Formula  Symmetry  Theory  Volume [Å³/atom]
ZrRhP  Pnma  HSE06  15.1